GGA-PBEsol gives chalcopyrite AsGa2P (I-42d) a frequency of the highest optical mode at Γ in the computed cell of 364.3 cm^-1. GGA-PBEsol predicts that AsCHfTi (P-6m2) has a C33 of 307.0 GPa, a C44 of 155.9 GPa, a ν_VRH of 0.298, a speed of sound (longitudinal, polycrystalline) of 5.616 km s⁻¹, an aggregate shear-wave velocity V_S of 3.013 km s⁻¹ and a Debye temperature from elastic wave velocities of 413.8 K. GGA-PBEsol gives LaAu4 intermetallic (I4/mmm) a C33 of 153.4 GPa, a C44 of 14.29 GPa, a ν_VRH of 0.421, a speed of sound (longitudinal, polycrystalline) of 3.101 km s⁻¹, an aggregate shear-wave velocity V_S of 1.148 km s⁻¹ and a Debye temperature from elastic wave velocities of 140.8 K. r²SCAN+rVV10 gives Pb6SSeTe4 (P3m1) an atomic volume of 32 Å3/atom.